A Si-on-P substitution in Zn2PBr (R3m, #160) (under +1% of biaxial strain in the (0001) plane (on the ordered crystal's own axes), 1 in 7) was studied in vdW-DF (remark: doubtful: the moment doesn't fit the electron count, so bands are partly filled on this k-mesh), where its calculated largest gap near E_F equals 0.261 eV and its calculated energy of the lowest unoccupied state relative to the highest occupied state equals 0.000 eV.
SiC (I-4m2, #119) (under -1.2% of biaxial strain in the (001) plane) was studied in HSE06@PBE, where its calculated largest gap near E_F equals 2.139 eV and its calculated energy of the lowest unoccupied state relative to the highest occupied state equals 2.139 eV. Experimentally, unstrained SiC (6H) has a band gap of 3.03 eV (indirect; same value listed for 0 K and room temperature).